Simulation summary

We ran r2SCAN meta-GGA on Sn substituting for In in In3ScAl2N6 (P31m) (1 in 9) and found that its energy of substitution is 1.2 eV.